{"formula": "α-cristobalite SiO2(101) with a single-silanol density of 4.9 nm⁻²", "case": "reaction O-GaMe2* + MeNH2 → O-GaMe(NHMe)* + CH4 (co-reactant's ligand exchange; following O-H* + GaMe3 → O-GaMe2* + CH4; the grafted Ga is bonded to one O and one OH of the surface), 1.63 nm² supercell", "xc": "r²SCAN+rVV10", "highest occupied orbital energy E_HOMO of the reacted slab (vacuum level at zero, any gaseous product desorbed) [eV]": -5.92, "lowest unoccupied energy level of the product slab with respect to vacuum, without any gaseous by-product [eV]": -1.19, "reaction-induced change in the cell's outward surface dipole, with any gaseous byproduct removed, relative to the surface before the step [e Å]": 0.39}